Simulation summary

SnBeLi2 in F-43m
functional: SevenNet-0 (machine-learned potential)
energy of formation: -0.2 eV per atom

ordered Hg0.5Zn0.5S0.75Se0.25 in R3m
functional: WC
remark: doubtful: it includes the strain energy of another functional's geometry
energy of formation: -0.5 eV per atom